Calculated properties

Within HSE06 on r2SCAN geometries, a Zn atom (bonded to 5 O; 3.85 Å from the defect) at interstitial H (charge +1; as a hydroxyl; nearest metals Zn at 2.4 Å, Zn at 2.4 Å, In at 2.6 Å, Ga at 2.7 Å and In at 2.9 Å) in a-In–Ga–Zn–O with cation ratio In:Ga:Zn = 5:1:6 (remark: such values missed their lab check; a learned potential made the glass) is found to have a quadrupole coupling C_Q of ⁶⁷Zn of -22.2 MHz.

Within r2SCAN+rVV10, a regular Al-O bond near the interface of Al2O3-covered Ge(001) (0.9 Å into the amorphous Al2O3 from interface 1, the upper (001) face of Ge against Al2O3, total charge 0, reaction: Al-O + HF → Al-F + H-O) (remark: one path at one site in one model; a route with other bond changes is lower; not checked against measurements) is found to have a forward barrier of 0.99 eV.

Within PBEsol ΔSCF on HSE06 geometries, a Si atom (bonded to 3 N at 1.72 to 1.79 Å and 1 Si at 2.29 Å; bonded to the added Si; 6.2 Å into the amorphous Si3N4 from the interface) at interstitial Si (charge -2; 5.8 Å into the amorphous Si3N4 from the interface) in a stack of SiO2 with an underlying Si3N4 layer (remark: atoms' shifts narrowly missed their lab check; one small model of the interface; includes a wider rearrangement of the stack; a bond of the stack has broken; the frozen core made Si's shifts 12% too large in test molecules) is found to have a core-level Si 2p binding-energy shift (relative to the mean line inside the amorphous Si3N4 without the defect) of -1.55 eV, an initial-state part of the Si 2p shift (relative to the mean line inside the amorphous Si3N4 without the defect) of -1.33 eV and a final-state (screening) part of the Si 2p shift (relative to the mean line inside the amorphous Si3N4 without the defect) of -0.22 eV.

A surface Hf atom (bonded to 5 F and 2 O, and to C of the adsorbate; 0.8 Å below the adsorbate-free surface's top heavy atom) beside intact adsorbed MgCp2 on fluorinated (-111) face of monoclinic-phase HfO2 carrying 18.3 fluorine atoms per square nanometer (adsorbate coverage of 0.76 per nm²) was studied in r2SCAN+rVV10 (remark: the surface is metastable, as it has a lower form; partly dissociated, with a bond stretched by over 18%; a bond of the surface opens), where its shortest bond length Hf-F equals 1.94 Å, its longest bond length Hf-F equals 2.26 Å, its shortest bond length Hf-O equals 2.24 Å, its longest bond length Hf-O equals 2.78 Å and its bond length Hf-C (to the adsorbate) equals 2.30 Å.

a shorted capacitor of wurtzite Al0.67Sc0.33N (0001) between Ti-ended TiN(111) electrodes (8 cation planes thick, ordered alloy with zigzag chains of the rarer cation, rock-salt TiN strained to fit the film, abrupt single-domain model, with Hf in place of all the outermost cations at its top interface, polarized toward the top interface) was studied in TASK on r2SCAN+rVV10 geometries (remark: not checked against measurements; the electrode is strained by up to 5.6%), where its shift of the top interface's electron barrier from the stoichiometric interface's equals -0.91 eV.

A C atom (bonded to 3 C and Ru; one of 2 alike) of intact adsorbed Ru(EtCp)2 on bare AlN (10-10) substrate (adsorbate coverage of 0.59 per nm²) was studied in r2SCAN ΔSCF on r2SCAN+rVV10 geometries (remark: its lab check passed, but had no case like this; partly dissociated, with a bond stretched by over 18%), where its core-level C 1s binding energy (from the vacuum level of the adsorbate-free surface, calibrated to one measured line) equals 289.55 eV.

Within LAK on r2SCAN geometries, a Ga atom (bonded to 4 O; 3.21 Å from the defect) at interstitial H (charge +1; as a hydroxyl; nearest metals Ga at 2.4 Å, Ga at 2.5 Å, Ga at 3.2 Å, Ga at 3.2 Å and In at 3.5 Å) in a-In–Ga–Zn–O with cation ratio In:Ga:Zn = 2:3:1 (remark: such values missed their lab check; a learned potential made the glass; includes a lasting rearrangement of the glass) is found to have a quadrupole coupling C_Q of ⁷¹Ga of 24.0 MHz.

An ordered alloy with Os on 1 of 16 Mo sites in Mo in Im-3m (neutral Mo15Os cell of symmetry Pm-3m, in tension along [100], other stresses relaxed) was studied in r2SCAN (remark: not checked against measurements; earlier instabilities weren't tested), where its ideal tensile strength (first peak of the true stress) equals 28.5 GPa, its engineering tensile strain at the peak stress equals 12.5 % and its change in the ideal tensile strength from the pure host's equals -9.7 %.

Within r2SCAN molecular dynamics, the recoil ejection of Br from the surface of initially clean Cu(110) with 8.4 Br atoms added per nm² (outermost surface Br, 2-fold coordinated to Cu, kicked straight out along the normal, lateral cell area 0.72 nm², 0 K) (remark: not checked against measurements; may be off, as the trajectory didn't conserve energy well) is found to have an outward kinetic energy left to the Br once it has escaped (estimated after a recoil of 3.423 eV) of 0.18 eV.

A C atom (bonded to 3 H and C; one of 2 alike) of intact adsorbed Hf(MeCp)2Me(OMe) on a-Al2O3 (7.2 OH/nm²) (adsorbate coverage of 0.45 per nm²) was studied in HSE06 ΔSCF on r2SCAN+rVV10 geometries (remark: not checked against measurements; one small patch, and a learned potential made the glass; the surface is metastable, as it has a lower form; a bond of the surface opens), where its core-level C 1s binding-energy shift (relative to C bonded to 3 H and C in gaseous Hf(MeCp)2Me(OMe)) equals -0.46 eV.

Within r2SCAN+rVV10, an SnS-type monolayer of SnGeSSe (Ge and Se above, Sn and S below) (in a form with no polar shift, on the polar form's lattice) (remark: not checked against measurements) is found to have an energy relative to the polar form of 312.35 meV per 4-atom cell.

Within binary-encounter-Bethe (BEB) theory on G0W0 levels//ωB97X-D3(BJ), gaseous TaF4(OtBu) (name: (tert-butoxo)tetrafluorotantalum) (remark: not checked against measurements) is found to have a total electron-impact ionization cross section at 15 eV of 0.687 Å², a total electron-impact ionization cross section at 20 eV of 4.48 Å², a total electron-impact ionization cross section at 30 eV of 11.1 Å², a total electron-impact ionization cross section at 50 eV of 17.6 Å², a total electron-impact ionization cross section at 70 eV of 19.8 Å² and a total electron-impact ionization cross section at 100 eV of 20.4 Å².

Within PBEsol, cleavage through a sheet of P on Fe sites in the (100) plane of Fe in Im-3m (3.22 P per nm² or 1 per 4 primitive cells of the plane, neutral cell, cut between atomic planes 1.39 Å apart) (remark: not checked against measurements) is found to have a relaxed work of separation (both faces together) of 5.62 J/m².

Within r2SCAN, an O atom (bonded to 3 Ga; 2.89 Å from the defect) at an O vacancy holding one H (charge +1; as H on metal; the missing O was bonded to 2 Ga and 1 Zn; nearest metals Ga at 1.7 Å, Ga at 2.2 Å, Zn at 2.7 Å, Ga at 2.9 Å and Ga at 3.5 Å) in amorphous In-Ga-Zn oxide (In:Ga:Zn = 1:4:1) (remark: such values missed their lab check; a learned potential made the glass) is found to have a quadrupole coupling C_Q of ¹⁷O of 6.30 MHz and a field-gradient asymmetry η of 0.03.

Within r2SCAN, a Ga atom (bonded to 5 O; 3.39 Å from the defect) at interstitial H (charge -1; as H on metal; nearest metals In at 1.9 Å, In at 2.0 Å, Ga at 2.7 Å, In at 3.2 Å and In at 3.2 Å) in amorphous ternary oxide containing indium and gallium in a mole ratio of 3 to 1 (remark: such values missed their lab check; a learned potential made the glass; usually not the lowest form at this charge; includes a lasting rearrangement of the glass) is found to have a quadrupole coupling C_Q of ⁷¹Ga of -17.1 MHz and a field-gradient asymmetry η of 0.51.

Those unreacted O-H bonds that were held in place (5 per cell) around the step O-MoCl4* + H2O → O-MoCl3(OH)* + HCl (earlier: MoCl5 binds at O-H and loses Cl as HCl) on alpha-cristobalite SiO2 (101) surface carrying 4.9 × 10¹⁴ single silanols/cm² (cell covering 1.6 square nanometres) was studied in finite-field PBEsol (remark: not checked against measurements; each bond is taken as a local mode), where its summed infrared intensity of their stretches (before the step, field normal to the surface) equals 158 km/mol.

Within HSE06 ΔSCF on r2SCAN+rVV10 geometries, a Si atom (bonded to 3 Cl and Si) of intact adsorbed Si2Cl6 on hydroxylated monoclinic ZrO2(-111), with 4.5 bridging OH per nm² (coverage 0.75 per nm²) (remark: its lab check passed, but had no case like this; partly dissociated, with a bond stretched by over 18%; a bond of the surface opens) is found to have a core-level Si 2p3/2 binding energy (from the vacuum level of the adsorbate-free surface, calibrated to one measured line) of 106.81 eV.

CHCCC adsorbed on Sc/Si-terminated ScSi(010) (axes c < a < b) was studied in optB88-vdW//rev-vdW-DF2 (remark: the same calculation in rev-vdW-DF2 missed its lab check), where its formation energy (against CH4(g) and H2(g)) equals 6.08 eV.

Within DD-PBE0, an O vacancy holding one H in amorphous In-Si oxide (In:Si = 5:1) (mean over sites, Fermi level at the conduction band minimum, against ½O2 and ½H2) (remark: a learned potential made the glass; not checked against measurements; some of its traps are shallow in r2SCAN, and may ionise in a larger cell; at some sites another trap is over 1 eV lower) is found to have a formation energy (charge -1) of 4.56 eV.

Within r2SCAN+rVV10, an O dangling bond (backed by two Hf) with F in place of the O near the interface of amorphous HfO2 on monolayer WS2 (in the amorphous HfO2, 1.5 Å away from interface 2) (remark: one site in one model; shallow levels aren't counted) is found to have a stable charge across the gap of monolayer WS2 of 0.00 e.

Within ωB97M-V/SMD//B3LYP-D4, aqueous acid attack by H3O⁺ on cluster-modeled SiGe (Ge(SiH3)2(OH)-SiH3) with hydrolytic Ge-Si bond rupture (3 more waters included explicitly, 1 mol dm⁻³ etchant, proceeds directly with no adduct) (remark: this method missed its lab check; probably too high, as the hydronium must stay beside the bond; ωB97M-V's barriers for Ge and SiGe are far above those from measured etch rates) is found to have a Gibbs energy barrier at 25 °C (largest rise from the reactants or any minimum reached first) of 181.1 kJ/mol, a log10 of the Eyring rate per bond in s⁻¹ (25 °C, 1 mol/L of etchant) of -18.9 and a log10 of the second-order Eyring rate constant per bond in L mol⁻¹ s⁻¹ (25 °C, dilute limit) of -18.9.

The reaction Pt(MeCp)Me3 → Pt(MeCp)Me2* + Me* (dissociative adsorption) on bare Al(111) (1.10 nm² cell) was studied in r2SCAN+rVV10 (remark: other bonds change too), where its zero-point correction to the reaction energy (from the separated reactants to the product) equals -0.06 eV.

Within PBEsol on HSE06 geometries, S_Si–N_Si in elemental silicon (Si) (charge 0, spin 1/2, about C3v symmetry, nucleus: S with 3 Si at 2.31 Å, part of the defect, 2.31 Å from the atom with the most spin) (remark: the cell is far too small for this state; sensitive to the k-mesh; the isotropic part lacks core polarization) is found to have an isotropic ³³S hyperfine coupling a of 107 MHz and an axial ³³S hyperfine coupling b (A∥ = a + 2b) of 0.58 MHz.

Within r2SCAN with a full core hole, an O atom (neighbours Zn at 1.92 Å (which has 4 O), Zn at 1.94 Å (4 O), Zn at 1.95 Å (4 O), Zn at 2.19 Å (4 O)) in amorphous ternary oxide containing indium and zinc in a mole ratio of 1 to 3 (no defects, quench #6, broadening = 1 eV, energy calibrated to expt. ZnO peak) (remark: not checked against measurements; a learned potential made the glass) is found to have a peak cross-section of the O K-edge absorption (1st of 4 peaks) of 1.00 Mb, a peak cross-section of the O K-edge absorption (2nd of 4 peaks) of 0.98 Mb, a peak cross-section of the O K-edge absorption (3rd of 4 peaks) of 0.54 Mb and a peak cross-section of the O K-edge absorption (4th of 4 peaks) of 0.50 Mb.

rock salt GaN with Li on 2.08% of the cation sites and Si on 4.17% of the cation sites (stress-free, one quasi-random Ga45Si2LiN48 cell) was studied in r2SCAN+rVV10, where its effective coordination number of N equals 5.9 and its mean bond length of N equals 2.092 Å.

N on O's site next to Zr on Ga's site in beta-Ga2O3 in C2/m (in its lowest form at each charge) was studied in HSE06 (remark: the pair may not be bound; not checked against measurements), where its transition level above valence band (+2/+1) equals 1.40 eV, its pressure coefficient of the transition level's height above the valence band (+2/+1) equals -3 meV/GPa and its pressure coefficient of the transition level's depth below the conduction band (+2/+1) equals 50 meV/GPa.

F_O–Ca_Y in cubic yttrium sesquioxide (charge -1, spin 1/2, on the Y site with 6 O at a mean 2.28 Å, about C1 symmetry, nucleus: Y with 6 O at 2.27 to 2.34 Å, 3.83 Å from the atom with the most spin) was studied in HSE06 (remark: hardly checked against measurements for such a metal; the orbital term is left out, and may be large; the isotropic part lacks core polarization), where its principal ⁸⁹Y hyperfine value (smallest in size) equals -24.1 MHz, its principal ⁸⁹Y hyperfine value (middle in size) equals -24.2 MHz and its principal ⁸⁹Y hyperfine value (largest in size) equals -28.2 MHz.

AB-type thermal ALD of W on the W(110) surface with A = WOF4 and B = AlH3(N(CH3)3) (doses: 10 Pa for 2 s then 100 Pa for 10 s, with 5 s purges) was studied in a mean-field microkinetic model on optB88-vdW//rev-vdW-DF2 (worse than guessing on published processes) (remark: this model missed its lab check; saturation is unsure, as dense layers rebuild the surface; no growth of W, with solid Al2O3 favoured; that may be false, as this functional puts deposition too far uphill; the co-reactant alone keeps depositing its own metal), where its net W growth per cycle (100 °C) equals 0.014 atoms/nm².

A freestanding 0.62 nm thick membrane with (110) surface orientation, made of cobalt monosilicide (CoSi) in P2_13 (12-layer slab, both surfaces Si-terminated, cut 0.58 Å above the underlying Co/Si layer, 3.7 Cl atoms/nm² ordered on the upper surface only, T = 300 K, transport along [001]) was studied in r2SCAN (remark: not checked against measurements; magnetic here, unlike the bulk, perhaps spuriously; functionals differ widely on its moments; very sensitive to the Fermi level), where its ballistic conductance per width (Fermi level shifted by -0.2 eV) equals 1.85 G₀/nm, its ballistic conductance per width (Fermi level shifted by -0.1 eV) equals 1.59 G₀/nm, its ballistic conductance per width (Fermi level shifted by +0.1 eV) equals 0.964 G₀/nm and its ballistic conductance per width (Fermi level shifted by +0.2 eV) equals 1.82 G₀/nm.

tetragonal SnO2 (P42/mnm) doped with 5.7×10²⁰ cm⁻³ Br (1.04% of the O sites) (ordered neutral dopants, lattice constants fixed at pristine r2SCAN values, dopant site symmetry mm2, SOC neglected) was studied in r2SCAN (remark: not checked against measurements; another form is close in energy, and other methods may prefer it), where its dopant scattering potential for electrons (rms matrix element times cell volume, between states 0.57 Å⁻¹ apart and 1.07 eV from the band edge) equals 80 eV Å³.

Within rev-vdW-DF2//r2SCAN+rVV10, the etch step HF(g) → F (on 1 In) + H (on 1 As) (HF splitting its H-F bond, starting over In and As) on adsorbate-free InAs(110) (computational cell spanning 1.57 nm² in the surface plane) (remark: not checked against measurements) is found to have an activation barrier (from the adsorbed state) of 0.39 eV, a transition-state energy (relative to the separated reactants) of -0.09 eV and a reverse barrier of 0.24 eV.

An In atom (bonded to 5 O and 1 H; to 6 O without the defect; 1.99 Å from the defect) at an O vacancy holding one H (charge -1; as H on metal; the missing O was bonded to 3 In and 1 Ga; nearest metals Ga at 1.8 Å, In at 2.2 Å, In at 2.4 Å, In at 2.7 Å and Ga at 2.8 Å) in amorphous ternary oxide containing indium and gallium in a mole ratio of 1 to 2 was studied in HSE06 on r2SCAN geometries (remark: such values missed their lab check, which had only other elements; a learned potential made the glass; metals trap two of the electrons, and in HSE06 such forms are almost never as stable as charge +1; includes a lasting rearrangement of the glass), where its quadrupole coupling C_Q of ¹¹⁵In equals 199 MHz.